Calculated properties

According to PBEsol+DMFT, ZrTaCoSi2 [No. 22] has a largest long-lived d-shell local moment in the paramagnetic state of 0.645 Bohr magnetons, a highest instantaneous on-site magnetic moment of the d electrons of 1.525 Bohr magnetons and a mass enhancement m*/m of 1.516.

At the PBEsol+DMFT level, NaLi2MoF6 [No. 148] (uniaxial strain ∥ [0001]: +3%) shows a largest long-lived d-shell local moment in the paramagnetic state of 2.879 Bohr magnetons and a highest instantaneous on-site magnetic moment of the d electrons of 2.971 Bohr magnetons.

According to PBEsol+DMFT, NbIr2Cu [No. 139] has a largest long-lived d-shell local moment in the paramagnetic state of 0.033 Bohr magnetons, a highest instantaneous on-site magnetic moment of the d electrons of 1.679 Bohr magnetons and a mass enhancement m*/m of 1.018.

According to PBEsol+DMFT, Sc4Mo4Sn3Ge [No. 107] (at the lattice parameters of Sc4Nb4Sn3Ge) has a largest long-lived d-shell local moment in the paramagnetic state of 0.140 Bohr magnetons, a highest instantaneous on-site magnetic moment of the d electrons of 1.791 Bohr magnetons and a mass enhancement m*/m of 1.072.

According to PBEsol+DMFT, Sr2CrNbO6 [C2/m] (remark: not the ground state) has a largest long-lived d-shell local moment in the paramagnetic state of 2.876 Bohr magnetons and a highest instantaneous on-site magnetic moment of the d electrons of 3.035 Bohr magnetons.

According to PBEsol+DMFT, Y2Mn2CoRuGe4 [C222] has a largest long-lived d-shell local moment in the paramagnetic state of 2.867 Bohr magnetons and a highest instantaneous on-site magnetic moment of the d electrons of 3.176 Bohr magnetons.

According to PBEsol+DMFT, MnCo2Ge [No. 225] (uniaxial strain ∥ [111]: +0.8%) has a largest long-lived d-shell local moment in the paramagnetic state of 3.414 Bohr magnetons and a highest instantaneous on-site magnetic moment of the d electrons of 3.592 Bohr magnetons.

At the PBEsol+DMFT level, V4CN3 [No. 10] shows a largest long-lived d-shell local moment in the paramagnetic state of 0.176 Bohr magnetons, a highest instantaneous on-site magnetic moment of the d electrons of 1.708 Bohr magnetons and a mass enhancement m*/m of 1.285.

At the PBEsol+DMFT level, MnPtF6 [No. 148] shows a largest long-lived d-shell local moment in the paramagnetic state of 4.881 Bohr magnetons and a highest instantaneous on-site magnetic moment of the d electrons of 4.893 Bohr magnetons.

According to PBEsol+DMFT, PrFeSi [No. 129] has a largest long-lived d-shell local moment in the paramagnetic state of 0.295 Bohr magnetons, a highest instantaneous on-site magnetic moment of the d electrons of 1.716 Bohr magnetons and a mass enhancement m*/m of 1.267.

According to PBEsol+DMFT, LT-TiPtGe (external pressure of 6 GPa) has a largest long-lived d-shell local moment in the paramagnetic state of 0.000 Bohr magnetons and a highest instantaneous on-site magnetic moment of the d electrons of 1.573 Bohr magnetons.

At the PBEsol+DMFT level, ZrMoS4 [No. 6] shows a largest long-lived d-shell local moment in the paramagnetic state of 0.323 Bohr magnetons, a highest instantaneous on-site magnetic moment of the d electrons of 1.774 Bohr magnetons and a mass enhancement m*/m of 1.139.